Computed values

1. Sc4AsS4 in C2/m, #12, +1.5% axial strain in the [100] direction: MACE-MPA-0 (machine-learned potential) energy relative to the unstrained structure 1.349 meV per atom, uniaxial stress (+ tensile, − compressive) 1.391 GPa
2. SrAg2GeS2Se2 in P1, #1, (010)-plane biaxial strain: -2%: MACE-MPA-0 (machine-learned potential) energy relative to the unstrained structure 3.289 meV per atom, mean in-plane stress (negative in compression) -1.056 GPa
3. L12 Pt3In, +1.6% axial strain in the [110] direction: PET-OMAD-S (machine-learned potential) energy relative to the unstrained structure 1.998 meV per atom, uniaxial stress (+ tensile, − compressive) 2.443 GPa
4. ZnSnP14 in Pnma, #62, +3% axial strain in the [010] direction: PET-MAD-S 1.6 (machine-learned potential) energy relative to the unstrained structure 8.278 meV per atom, uniaxial stress (+ tensile, − compressive) 4.144 GPa
5. Sr2Pd4As3Pb in P-4m2, #115, -2.25% biaxial (110) strain at constant perpendicular cell length: PBEsol (remark: doubtful) energy relative to the unstrained structure 15.01 meV per atom
6. stannite Cu2CdSnS4 in I-42m, +0.5% uniaxial strain along [110]: r2SCAN energy relative to the unstrained structure 0.101 meV per atom, uniaxial stress (+ tensile, − compressive) 0.378 GPa
7. Co3PtCu4 in P2/m, #10, (001)-plane biaxial strain: -1.6%: PET-OMat-S (machine-learned potential) energy relative to the unstrained structure 3.137 meV per atom, mean in-plane stress (negative in compression) -2.728 GPa
8. SnPSe in Pnna, -2% biaxial strain in the (001) plane: rev-vdW-DF2 energy relative to the unstrained structure 4.832 meV per atom, mean in-plane stress (negative in compression) -1.438 GPa
9. AgCu3 in C2/m, +1.2% biaxial strain in the (001) plane: PET-MAD-S 1.6 (machine-learned potential) energy relative to the unstrained structure 1.509 meV per atom, mean in-plane stress (negative in compression) 1.476 GPa
10. MgSn2As2 in Cmc2_1, #36, +2% axial strain in the [100] direction: PBEsol (remark: doubtful) energy relative to the unstrained structure 1.507 meV per atom
11. Sr2Ag2PSb in P-6m2, +3% biaxial strain in the (10-10) plane: PET-OMAD-S (machine-learned potential) energy relative to the unstrained structure 12.91 meV per atom, mean in-plane stress (negative in compression) 2.625 GPa
12. Hg6S4SeTe in P3m1, #156, -2% axial strain in the [11-20] direction: PET-OMat-S (machine-learned potential) energy relative to the unstrained structure 1.395 meV per atom, uniaxial stress (+ tensile, − compressive) -0.753 GPa
13. BaZn2As2 in P-3m1, #164, +2% biaxial (0001) strain at constant perpendicular cell length: PET-OMAD-S (machine-learned potential) energy relative to the unstrained structure 7.019 meV per atom, mean in-plane stress (negative in compression) 2.338 GPa
14. Ru7Pt in Fmm2, #42, +2% axial strain in the [010] direction: PET-MAD-S 1.6 (machine-learned potential) energy relative to the unstrained structure 7.767 meV per atom, uniaxial stress (+ tensile, − compressive) 8.916 GPa
15. SnCdSSe in P2/m, #10, (001)-plane biaxial strain: -2.4%: PET-OMAD-S (machine-learned potential) energy relative to the unstrained structure 6.887 meV per atom, mean in-plane stress (negative in compression) -2.024 GPa
16. ordered TiFeRhGa0.5Al0.5 in P-4m2, #115, +6.75% shear, axes [100] and [001]: HSE06 energy relative to the unstrained structure 29.02 meV per atom, shearing stress (τ) 10.75 GPa
17. Ga2Al3P5 in R3m, +1.2% uniaxial strain along [11-20]: PET-MAD-S 1.6 (machine-learned potential) energy relative to the unstrained structure 1.149 meV per atom, uniaxial stress (+ tensile, − compressive) 1.484 GPa
18. L21 MnPd2In, +3% biaxial (001) strain at constant perpendicular cell length: SevenNet-l3i5 (machine-learned potential) energy relative to the unstrained structure 20.57 meV per atom, mean in-plane stress (negative in compression) 6.190 GPa
19. ilmenite-type ZnSiO3, +3.6% axial strain in the [0001] direction: r2SCAN energy relative to the unstrained structure 9.869 meV per atom, uniaxial stress (+ tensile, − compressive) 9.717 GPa
20. Ba2SiO4 in P2_1/m, #11, -3.6% biaxial (100) strain at constant perpendicular cell length: PBEsol (remark: doubtful: two programs disagree under PBEsol) energy relative to the unstrained structure 21.08 meV per atom
21. Sr2Ca4SeTe5 in C2/m, #12, +1% axial strain in the [010] direction: PET-OMat-S (machine-learned potential) energy relative to the unstrained structure 0.545 meV per atom, uniaxial stress (+ tensile, − compressive) 0.513 GPa
22. V7Ru in I4/mmm, #139, ε = -4.5% along [001], all other strain components zero: PET-OMat-S (machine-learned potential) energy relative to the unstrained structure 28.64 meV per atom, uniaxial stress (+ tensile, − compressive) -16.02 GPa
23. cubic CoO in Fm-3m, #225, (110)-plane biaxial strain: -1.6%: rigid-ion Morse (force field) (remark: not the ground state) energy relative to the unstrained structure 5.104 meV per atom, mean in-plane stress (negative in compression) -5.461 GPa
24. Ag6AsPO8 in R3, #146, (10-10)-plane biaxial strain: -4.5%: r2SCAN energy relative to the unstrained structure 5.455 meV per atom, mean in-plane stress (negative in compression) -1.023 GPa